Within HSE06, fluorine incorporated in place of oxygen in the amorphous InGaZnO4 network (first shell of the O site before the defect is introduced: Zn at 1.91 Å, In at 2.09, 2.18 and 2.27 Å) (remark: a learned potential made the glass; not checked against measurements; one site in one model) is found to have a transition level below conduction band (+1/-1) of -0.41 eV.